crystal	system	theory	remark	molecular adsorption energy (negative if bound) [eV]
amorphous HfO$_2$ surface with an OH density of 6.7 nm⁻²	dicarbonyl(cyclopentadienyl)cobalt adsorbed, 1.19 nm² surface unit cell	r2SCAN+rVV10	not checked against measurements; one patch of a glass that a learned potential made	-1.01